1. Ti(NMe2)4 adsorbed on bare AlN(10-10), coverage 0.59 per nm², intact: RPBE-D3//r2SCAN+rVV10 (remark: not checked against measurements; partly dissociated, with a bond stretched by over 18%) adsorption energy (negative if bound) -4.44 eV
2. HfCp2Me2 adsorbed on bare monoclinic WO3(001), coverage 0.92 per nm², intact: RPBE-D3//r2SCAN+rVV10 (remark: not checked against measurements; at best metastable, as a reacted form is lower in r2SCAN+rVV10) adsorption energy (negative if bound) -1.09 eV
3. atomic N adsorbed on a free monolayer of MoS2, with one top S in 16 missing, coverage 0.72 per nm²: r2SCAN+rVV10 (remark: not checked against measurements) adsorption energy (negative if bound) -5.89 eV, adsorption energy (against half a free N2 molecule) -1.10 eV
4. atomic Cl adsorbed on Si-terminated tetragonal MoSi2(112) precovered with 4.8 Cl per nm², 1.24 nm² cell: rev-vdW-DF2 (remark: this method missed its lab check on clean surfaces; the surface itself rearranges; the layer rearranges into a higher form than its reference, and a lower one may exist) adsorption energy (negative if bound) -3.17 eV, change in adsorption energy from the clean surface (positive if weaker) 0.61 eV
5. HfBr₄/β-Mo₂N(001) (clean surface), coverage 0.69 per nm², intact: r2SCAN+rVV10 (remark: this method missed its lab check; the surface is metastable, as it has a lower form) adsorption energy (negative if bound) -4.35 eV
6. SiMe3(NEt2) adsorbed on bare Cu(111), coverage 1.14 per nm², intact: vdW-DF2 (remark: the same calculation in r2SCAN+rVV10 missed its lab check) adsorption energy (negative if bound) -0.59 eV
7. SiH3(NMe2) adsorbed on hydroxylated bixbyite In2O3(111), with 3.4 bridging OH per nm², coverage 0.56 per nm², intact: ωB97M-V//r2SCAN+rVV10 (remark: not checked against measurements; a bond of the surface opens) adsorption energy (negative if bound) -1.45 eV
8. CH4 adsorbed on Ge(100)-(2×1), with one Cl on each dimer atom, coverage 0.78 per nm², intact: HSE06-D3//r2SCAN+rVV10 (remark: not checked against measurements) adsorption energy (negative if bound) -0.12 eV
9. GaMe3 adsorbed on amorphous SiO2 with 4.1 Si-CH3 per nm², coverage 0.69 per nm², intact: HSE06-D3//r2SCAN+rVV10 (remark: not checked against measurements; one small patch, and a learned potential made the glass; at best metastable, as a reacted form is lower in r2SCAN+rVV10) adsorption energy (negative if bound) -0.64 eV
10. CH₂CHOH on Mo(110): RPBE//rev-vdW-DF2 (remark: the same calculation in rev-vdW-DF2 missed its lab check) adsorption energy (negative if bound) -0.81 eV, formation energy (against CH4(g), H2O(g) and H2(g)) 2.35 eV
11. EtCOOH adsorbed on fluorinated α-Al2O3(0001), with 15.3 bridging F per nm², coverage 0.73 per nm², intact: rev-vdW-DF2//r2SCAN+rVV10 (remark: not checked against measurements) adsorption energy (negative if bound) -0.29 eV
12. H* on clean GaAs(110), coverage 0.74 per nm²: ωB97M-V//r2SCAN+rVV10 (remark: the same calculation in r2SCAN+rVV10 missed its lab check) adsorption energy (negative if bound) -1.56 eV, adsorption energy (against half a free H2 molecule) 0.79 eV
13. RuF4 adsorbed on Ru(0001): rev-vdW-DF2 (remark: this method missed its lab check; some starts fell apart, so it may be short-lived) adsorption energy (negative if bound) -4.07 eV, formation energy (against Ru(s), HF(g) and H2(g)) 0.00 eV
14. Si₂H₆ on a clean silicon (100) surface, p(2×2) reconstruction with asymmetric (buckled) dimers, coverage 0.85 per nm², intact: RPBE-D3//r2SCAN+rVV10 (remark: the same calculation in r2SCAN+rVV10 missed its lab check; at best metastable, as a reacted form is lower in r2SCAN+rVV10) adsorption energy (negative if bound) -0.47 eV
15. atomic F adsorbed on bare tetragonal W2N(001), of the β-Mo2N type, coverage 0.68 per nm²: vdW-DF2 (remark: the same calculation in r2SCAN+rVV10 missed its lab check; may include a relaxation of the slab itself; the clean slab may have lower forms; the surface is metastable, as it has a lower form; a bond of the surface opens) adsorption energy (negative if bound) -5.38 eV, adsorption energy (against half a free F2 molecule) -4.46 eV
16. Al(Me-amd)Cl2 adsorbed on Al/Sc-terminated Al3Sc(111), Me-amd: N,N'-dimethylacetamidinate: rev-vdW-DF2 (remark: this method missed its lab check; a pose with a barely broken bond is lower; some starts fell apart, so it may be short-lived) adsorption energy (negative if bound) -1.46 eV, formation energy (against Al(s), CH4(g), NH3(g), HCl(g) and H2(g)) -0.51 eV
17. NH3 adsorbed on bare Ta(110), coverage 0.81 per nm², intact: r2SCAN+rVV10 (remark: this method missed its lab check) adsorption energy (negative if bound) -1.24 eV
18. SiH4 adsorbed on bare tetragonal SrTiO3(001), TiO2-ended, coverage 0.83 per nm², intact: ωB97M-V//r2SCAN+rVV10 (remark: not checked against measurements; the real surface's reconstruction is left out) adsorption energy (negative if bound) -1.47 eV
19. atomic O adsorbed on Si0.5Ge0.5(100)-(2×1), with one H on each dimer atom, coverage 0.82 per nm²: RPA@PBEsol//r2SCAN+rVV10 (remark: not checked against measurements; one random arrangement of the alloy; a bond of the surface opens) adsorption energy (negative if bound) -5.99 eV
20. B2H6 adsorbed on hydroxylated hexagonal La2O3(0001), with 10.0 OH per nm², coverage 0.83 per nm², intact: rev-vdW-DF2//r2SCAN+rVV10 (remark: not checked against measurements; one of several forms of this termination; the surface is metastable, as it has a lower form; at best metastable, as a reacted form is lower in r2SCAN+rVV10) adsorption energy (negative if bound) -0.33 eV
21. Al(CH₃)₂Cl surface species on a RuAl(100) slab with aluminum termination: RPBE//rev-vdW-DF2 (remark: the same calculation in rev-vdW-DF2 missed its lab check) adsorption energy (negative if bound) -0.88 eV, formation energy (against Al(s), CH4(g), HCl(g) and H2(g)) -0.63 eV
22. SiMe2(NMe2)2 adsorbed on 4H-SiC(0001), with one OH on each top Si atom, coverage 1.02 per nm², intact: r2SCAN+rVV10 (remark: not checked against measurements; an idealized termination) adsorption energy (negative if bound) -0.61 eV
23. Ir(acac)(CO)2 adsorbed on Ir(111) precovered with 1.2 acac per nm², 1.61 nm² cell, acac: acetylacetonate: optB88-vdW//rev-vdW-DF2 (remark: the same calculation in rev-vdW-DF2 missed its lab check on clean surfaces) adsorption energy (negative if bound) -2.86 eV, change in adsorption energy from the clean surface (positive if weaker) 0.14 eV
24. CF adsorbed on hydroxylated monoclinic HfO2(-111), with 2.3 terminal OH and 2.3 bridging OH per nm², coverage 0.76 per nm², intact: ωB97M-V//r2SCAN+rVV10 (remark: not checked against measurements; at best metastable, as a reacted form is lower in r2SCAN+rVV10) adsorption energy (negative if bound) -2.00 eV
25. atomic F adsorbed on fluorinated anatase TiO2(001), with 4.7 terminal F per nm², coverage 0.78 per nm²: r2SCAN+rVV10 (remark: not checked against measurements; distant slab atoms move, so it may depend on the cell's size; the real surface's reconstruction is left out) adsorption energy (negative if bound) -2.06 eV, adsorption energy (against half a free F2 molecule) -1.19 eV
26. CH₄ adsorbed on θ-TaN(0001) whose next N layer is fully replaced by NH, coverage 1.12 per nm², intact: rev-vdW-DF2 (remark: not checked against measurements; an idealized termination) adsorption energy (negative if bound) -0.13 eV
27. SiH3N(CH3)2 adsorbed on Co/Si-terminated CoSi(100): RPBE//rev-vdW-DF2 (remark: the same calculation in rev-vdW-DF2 missed its lab check; some starts fell apart, so it may be short-lived) adsorption energy (negative if bound) -0.81 eV, formation energy (against CH4(g), NH3(g), SiH4(g) and H2(g)) 1.32 eV
28. CO on Rh(211): r2SCAN+rVV10//rev-vdW-DF2 (remark: the same calculation in rev-vdW-DF2 missed its lab check; the slab's lower magnetic state isn't used) adsorption energy (negative if bound) -2.37 eV, formation energy (against CH4(g), H2O(g) and H2(g)) 0.70 eV
29. Si(OEt)4 adsorbed on fluorinated wurtzite ZnO(10-10), with 11.9 F per nm², coverage 0.50 per nm², intact: RPBE-D3//r2SCAN+rVV10 (remark: not checked against measurements; the surface is metastable, as it has a lower form; a bond of the surface opens) adsorption energy (negative if bound) -1.33 eV
30. HCl adsorbed on OH-terminated amorphous Ta₂O₅ (4.7 OH nm⁻²), coverage 0.79 per nm², intact: RPBE-D3//r2SCAN+rVV10 (remark: not checked against measurements; one small patch, and a learned potential made the glass; the surface is metastable, as it has a lower form; at best metastable, as a reacted form is lower in r2SCAN+rVV10) adsorption energy (negative if bound) -0.51 eV
31. atomic Cl adsorbed on fluorinated rutile SnO2(110), with 4.7 terminal F and 4.7 bridging F per nm², coverage 0.78 per nm²: RPBE-D3//r2SCAN+rVV10 (remark: not checked against measurements; depends on the slab's thickness) adsorption energy (negative if bound) -0.17 eV, adsorption energy (against half a free Cl2 molecule) 1.12 eV
32. adsorbed TMA on clean palladium (111), coverage 0.95 per nm², intact: rev-vdW-DF2 (remark: the same calculation in r2SCAN+rVV10 missed its lab check; partly dissociated, with a bond stretched by over 18%; counts from the monomer, though the vapour can be largely dimers) adsorption energy (negative if bound) -2.02 eV